DFT results

Calculations on the recoil ejection of Br from the surface of aminated monoclinic HfO2(001), with 3.8 bridging NH2 and 3.8 bridging OH per nm², then modified (NH2 replaced by Br: 0.9 per nm²) (primary knock-on atom Br, 0.19 Å deeper than the outermost atom, 1 Br–Hf bond to the slab, directed along the normal toward vacuum, 1.06 nm² cell, 0 K) with PBEsol on r2SCAN geometries (remark: not checked against measurements) yield an energy to remove a neutral Br atom to infinity without relaxation of 5.10 eV.